Simulation summary

Formula & Space group & System & Theory & Remark & Result \\
\hline
AgSi2P3 & Cc & - & DFT-r2SCAN & - & incompressibility 93 GPa \\
monoclinic SrLaFeMoO6(101) surface & P21 & - & RPBE & - & ΔE_ads of undissociated CO2 at the RPBE level -0.66 eV \\
triclinic Bi16Ge2Si10O47(O2) & P1 & - & DFT-HSE06 & - & ΔEf -1.90 eV per atom \\
Na2HfGeO5 & P212121 & - & DD-RSH-CAM with spin-orbit coupling & - & theoretical DD-RSH-CAM minimum direct gap minus fundamental gap 0.00 eV \\
trigonal ZnGaIO6(10-12) surface & P321 & - & band alignment in G0W0 (on r2SCAN's bands) & a learned potential puts a cut that couldn't be used 0.22 J/m² lower & quasiparticle ionisation energy (IE) from G_0W_0 9.53 eV; depth of the G0W0 conduction band minimum below the vacuum level at the most stable surface 5.52 eV \\
Sc12Co2OsSnSi2 & Immm & - & DFT-r2SCAN & the magnetic order is undecided & largest atomic magnetic moment 0.16 μB; net magnetization 0.00 T; modulus of the electron spin polarization P(EF) 0.00 %; energetic preference for ferromagnetism over the lowest-lying alternative ordering -1 meV per magnetic atom \\
monoclinic Ra2CdO3 & C2/c & - & r2SCAN+rVV10 & - & magnetic moment 0.00 μB/atom \\
monoclinic CdZnBe3S5 & P21 & P_S & r2SCAN+rVV10, against HSE06's band edges & - & acceptor ionization energy 1.47 eV; depth of the defect's deepest level from the nearer band edge 1.47 eV; acceptor-related emission peak energy 2.58 eV; classical carrier capture barrier ΔEb 4.49 eV \\
Pt14Te25 & P3 & - & optB86b-vdW & - & magnetic moment 0.00 μB/atom \\
tetragonal Li2Co3Al4 & I4/mmm & - & DFT-r2SCAN & - & incompressibility 64 GPa \\
triclinic CsRbLa2Th2Ti2O12 & P1 & - & DFT-r2SCAN & - & calculated density 6.96 g/cc; E_hull (compound itself excluded from the hull) 131 meV/atom; cohesive energy per atom 6.62 eV per atom \\
trigonal Sc6Ta3C6S2Br & P-3m1 & - & DFT-r2SCAN & - & modulus of elasticity in shear 117 GPa; Young's modulus E 283 GPa \\
rhombohedral Sc16O15 & R-3m & - & r2SCAN+rVV10 & - & ΔEf -3.10 eV per atom \\
orthorhombic Sr2Bi3O6 & Amm2 & - & DFT-HSE06 & - & volume per atom 18.7 Å^3/atom \\
trigonal Er6MgGe2S14 & P3 & - & DFT-HSE06 & 4f levels left out & theoretical smallest valence-to-conduction band separation at the same k-point 3.03 eV; theoretical band gap with SOC 3.00 eV \\
tetragonal RhPdCu2Sn8Sb4 & I4/mmm & - & DFT-r2SCAN & - & magnetic moment 0.00 μB/atom \\